First-principles data

ordered AgCl0.5Br0.5 (Fd-3m, No. 227) by PET-MAD-S 1.6 (machine-learned potential) => relative energy vs. R-3m ordering 0.030 meV/atom
B1 N2 Sc1 (Pmn21, No. 31) by PW91 => computed bandgap 0.82 eV
Ga7BN8 (Pm) by GGA-PBEsol => heat of formation -0.60 eV per atom
bcc V by PET-OMat-S (machine-learned potential) => bulk elastic modulus 166 GPa [experiment: bulk modulus = 161.9 GPa (bcc)]
GeSi5C6 (Cm), on the lattice of PbSi5C6 by WC => computed bandgap 1.32 eV
sidorenkite (Na3MnCPO7), -0.8% uniaxial strain along [010] by mBJ => maximum local spin moment 4.590 Bohr magnetons
ZnSc2GeO6 (P-6m2) by MACE-MPA-0 (machine-learned potential) => heat of formation -2.54 eV per atom
Ge1 Mg2 O2 Se2 (Cm, No. 8) by GGA-PBEsol => D_calc 3.696 g/cm^3, average distance from each atom to its closest neighbor 2.001 angstrom, lattice parameter along the a axis 10.84 angstrom, b 9.209 angstrom, lattice parameter c 5.604 angstrom, lattice parameter β (conventional cell) 91.79 °
C8 Pb1 Si7 (P3m1, No. 156), at 4 GPa by MACE-MPA-0+D3(BJ) (machine-learned potential) => volume 11.1 A^3/atom
Ni1 Si2 Zr1 (P4/mmm, No. 123), on the lattice of TiNiSi2 by GGA-PBEsol => average distance from each atom to its closest neighbor 2.575 angstrom, ⟨d⟩ from the Zr site to its 12 NNs 2.607 angstrom
Ga3 Y1 (Pm-3m, No. 221) by GGA-PBEsol => heat of formation -0.58 eV per atom
ordered Mg0.25Cd0.375Zn0.375O (P3m1, No. 156), -2.4% uniaxial strain along [0001] by MACE-MPA-0 (machine-learned potential) => volume 13.9 A^3/atom